First-principles data

Task: estimate the optB88-vdW result for monoclinic BaSeP₂O₈ in C2/m, #12 (remark: doubtful).
Answer: electron effective mass 1.06 m_e

Q: What does DFT-PBEsol give for rhombohedral Ni₃CdO₇ in R3̄, #148 (remark: doubtful)?
A: The electron effective mass is 1.52 m_e.

Task: estimate the DFT-r2SCAN result for Cu4ZnCdGe2S2Se6 in Cm (remark: doubtful: the gap is so narrow that the bands may be inverted).
Answer: electron effective mass 0.06 m_e

Task: estimate the DFT-r2SCAN result for monoclinic CsRbSb₂S₄ in C2, #5.
Answer: electron effective mass 0.64 m_e

Task: estimate the DFT-PBEsol result for palmierite-type K₂PbMo₂O₈ (remark: doubtful).
Answer: electron effective mass 1.46 m_e

Q: What does mBJ give for triclinic Ga₁₀AlInSb₈As₄ in P1, #1?
A: The electron effective mass is 0.06 m_e.

Q: What does AK13 give for monoclinic Li₃AlGa₂O₆ in C2/m, #12?
A: The electron effective mass is 0.59 m_e.

Task: estimate the DFT-HSE06 result for trigonal MgCd₃SeTe₃ in P3m1, #156.
Answer: electron effective mass 0.14 m_e

Task: estimate the DFT-r2SCAN result for triclinic Ag₄Zn₂SnSiO₈ in P1, #1.
Answer: electron effective mass 0.26 m_e

Task: estimate the WC result for tetragonal K₃ZnH₅ in I4/mcm, #140.
Answer: electron effective mass 0.63 m_e

Task: estimate the mTASK result for rhombohedral CsRbInBiI₆ in R3, #146.
Answer: electron effective mass 0.21 m_e

Task: estimate the revTPSS result for a nanosheet of monoclinic SbSe₂ in C2/m, #12 (1 layer thick).
Answer: electron effective mass 0.40 m_e

Task: estimate the r2SCAN+SOC result for triclinic Ag₄AlGa₃Se₈ in P1, #1.
Answer: electron effective mass 0.12 m_e

Task: estimate the DFT-r2SCAN result for hexagonal Na₃Ba₃As₂Bi in P6̄2m, #189.
Answer: electron effective mass 0.21 m_e

Q: What does DFT-r2SCAN give for cubic TiRhAs in F4̄3m, #216?
A: The electron effective mass is 0.62 m_e.

Task: estimate the DFT-r2SCAN result for triclinic Al₂Si₂S₃O₃ in P1, #1 (remark: doubtful).
Answer: electron effective mass 0.55 m_e

Task: estimate the DFT-PBEsol result for tetragonal FrNa₂AsS₄ in I4̄2m, #121.
Answer: electron effective mass 0.85 m_e

Q: What does HISS+SOC give for cubic In₆AlGaPtO₈ in F4̄3m, #216?
A: The electron effective mass is 0.23 m_e.

Task: estimate the N12 result for orthorhombic InGaSe₃ in Cmc2₁, #36.
Answer: electron effective mass 0.12 m_e

Task: estimate the r2SCAN+D3(BJ)-ATM result for a nanosheet of monoclinic W₂Mo₃S₂Se₈ in Cm, #8 (1 layer thick).
Answer: electron effective mass 0.46 m_e

Q: What does TASK give for trigonal Rb₂LiIrH₆ in P3̄m1, #164?
A: The electron effective mass is 1.26 m_e.

Q: What does r2SCAN+SOC give for orthorhombic BeZn₄Se₃Te₂ in Imm2, #44?
A: The electron effective mass is 0.14 m_e.

Task: estimate the DFT (LDA) result for monoclinic ZrTeS₄ in C2/m, #12.
Answer: electron effective mass 0.26 m_e

Q: What does optB88-vdW give for a nanosheet of monoclinic InBiS in C2/m, #12 (5-layer slab)?
A: The electron effective mass is 0.14 m_e.

Task: estimate the mBEEF result for Ba2SbH in P4/nmm.
Answer: electron effective mass 0.28 m_e

Q: What does DFT-r2SCAN give for rhombohedral MgHgZn₂S₄ in R3m, #160?
A: The electron effective mass is 0.18 m_e.

Task: estimate the HISS+SOC result for a nanosheet of rhombohedral BiSbSeTe₂ in R3̄m, #166 (1 layer thick).
Answer: electron effective mass 0.12 m_e

Q: What does DFT-r2SCAN give for orthorhombic AgIn₂SbTe₂ in Cmc2₁, #36 (remark: doubtful: the gap is so narrow that the bands may be inverted)?
A: The electron effective mass is 0.08 m_e.

Q: What does mTASK give for hexagonal YHBrI in P6₃mc, #186?
A: The electron effective mass is 1.56 m_e.

Task: estimate the HSE12s result for orthorhombic Cs₂ZnSi in Cmcm, #63.
Answer: electron effective mass 0.47 m_e

Q: What does r2SCAN+D3(BJ) give for CdI2-type calcium iodide in P3̄m1, #164?
A: The electron effective mass is 0.74 m_e.

Task: estimate the HSEsol result for a nanosheet of monoclinic Pd₂GeO₆ in C2/m, #12 (1 layer thick).
Answer: electron effective mass 1.32 m_e